Simulation summary

- FeBr3 (P1): r2SCAN+U+rVV10 electron mass (along a) 3.0 m_e